Simulation summary

| crystal | system | method | remark | impurity segregation energy with respect to the substitutional position in bulk Rh (negative = attractive) [eV] |
|---|---|---|---|---|
| Mg at the Σ5 (210)[001] symmetric tilt grain boundary in fcc Rh | substituting on the most open Rh site, one solute atom per 0.81 nm² | DFT-r2SCAN | this method missed its lab check | -0.43 |
| Mg at the coincidence interface of Rh(111) with Al-terminated α-Al2O3(0001) | substituting for Rh 3.2 Å from the interface plane, one solute atom per 0.75 nm², matched at 3:1 surface cells, rotated by 30°, Al2O3 strained by -2.2% and -2.2% | DFT-r2SCAN | not checked against measurements; an idealized interface, with no sites tried inside the Al2O3; the cell's two interfaces act on each other across the thin layer; a lower structure may exist; a lower, rearranged form isn't counted; the host has moments that may be an artifact | -0.31 |
| Si at the coincidence interface of Rh(111) with N-terminated TiN(111) | substituting for Rh 1.0 Å from the interface plane, one solute atom per 1.00 nm², matched at 16:13 surface cells, rotated by 13.9°, TiN strained by -0.4% and -0.4% | DFT-r2SCAN | not checked against measurements; an idealized interface, with no sites tried inside the TiN | -0.10 |
| Cl at the Rh(111)/β-Si3N4(0001) coincidence interface | most stable interstitial site, one solute atom per 1.56 nm², matched at 25:3 surface cells, rotated by 30°, Si3N4 strained by 2% and 2% | DFT-r2SCAN | not checked against measurements; an idealized interface, with no sites tried inside the Si3N4 | -1.58 |